CsCdAlSb2 [Cmme, #67]
functional: r²SCAN+rVV10
formation enthalpy: -0.36 eV/atom